Calculated properties

formula  case  method  remark  result
Bi_4 on one layer of hexagonal BN (h-BN)  adsorption only, no surface reaction  rev-vdW-DF2  the same calculation in r2SCAN+rVV10 missed its lab check  energy of the heaped or upright form less the flat-lying form -1.66 eV
amorphous Al$_2$O$_3$ on an amorphous InGaZn$_4$O$_7$ substrate  In atom (bonded to 6 O at 2.13 to 2.31 Å; 6.2 Å into the amorphous InGaZn4O7 from the interface) in a stack  HSE06 ΔSCF  atoms' shifts narrowly missed their lab check; one small model of the interface  In 3d binding energy shift relative to the average inside the amorphous InGaZn$_4$O$_7$ -0.30 eV
gas-phase dissociation Ti(MeCp)F3⁺ → Ti(MeCp)F2⁺ + F  -  ωB97M-V//ωB97X-D3(BJ)  not checked against measurements  0 K dissociation energy 3.86 eV
transfer of one hydrogen atom from adsorbed (CH$_3$)$_3$CNH to the Mo/N-terminated β-Mo$_2$N(001) surface to leave adsorbed (CH$_3$)$_3$CN  -  rev-vdW-DF2  not checked against measurements  ΔE$_{rxn}$ (species adsorbed separately) -0.33 eV